DFT results

Formula; Symmetry; Method; Remark; Result
Sr2ZrNbO6; P4/mmm; r2SCAN; -; states at the Fermi level 0.13 per eV per atom
orthorhombic Ba3Mg; Cmcm; r2SCAN; -; states at the Fermi level per eV per atom of its element (Ba 5d) 0.89
orthorhombic MgCo2Mn2O8; Imm2; r2SCAN+U; -; "electron mass (along a) 1.6 m_e; electron mass (along b) 1.6 m_e; electron mass (along c) 5.2 m_e"
orthorhombic Y2Rh5B4; Fmmm; r2SCAN; -; "colour CIELAB (L*) 78; colour CIELAB (a*) -2; colour CIELAB (b*) 9; colour CIELAB (C*) 10"
KNaTl2Cl4; P2/m; r2SCAN+rVV10; -; "nearest neighbours (Na–Cl) 2.89 Å; nearest neighbours (K–Cl) 3.03 Å; nearest neighbours (Tl–Cl) 3.13 Å"
MnPt2Au; P4/mmm; r2SCAN; metallic, and in good metals electrons carry most of the heat; "bulk over shear modulus 2.85; longitudinal sound speed 4.10 km/s; transverse sound speed 2.00 km/s; mean sound speed 2.25 km/s; Debye temperature 268 K; minimum lattice thermal conductivity 0.72 W/(m K)"
monoclinic SmMoO4F; P2_1/c; r2SCAN; -; "electrons per atom (filled shells, Sm 5d) 1.0; band centre from the valence band top (filled shells, Sm 5d) -2.81 eV; electrons per atom (filled shells, Mo 4d) 3.4; band centre from the valence band top (filled shells, Mo 4d) -3.55 eV; electrons per atom (filled shells, O 2p) 4.7; band centre from the valence band top (filled shells, O 2p) -1.81 eV"
rhombohedral Cr2Pd2C; R-3m; r2SCAN; -; "mean Bader charge (Cr) 1.10 e; mean Bader charge (Pd) -0.34 e; mean Bader charge (C) -1.52 e"